{"compound": "AlN(0001) terminated by NH2 on 75 % and NH3 on 25 % of the top-layer Al atoms", "system": "recoil ejection of Al(NH2) from the surface, kick along the outward normal to the group Al(NH2) as a whole, which has 3 Al-N bonds to the surface and whose Al lies 2.42 Å below the highest atom, 1.00 nm² cell at 0 K, one trajectory after a recoil of 13.92 eV", "method": "r²SCAN molecular dynamics", "remark": "may be off, as the trajectory didn't conserve energy well", "angle of its flight from the normal (as the Al(NH2)2 comes clear) [degrees]": 40, "kinetic energy of its lateral motion (as the Al(NH2)2 comes clear) [eV]": 0.25, "kinetic energy of its rotation and vibration (as the Al(NH2)2 comes clear) [eV]": 0.35, "kinetic energy of the slab (as the Al(NH2)2 comes clear) [eV]": 2.43, "largest displacement in the slab (as the Al(NH2)2 comes clear) [Å]": 0.99}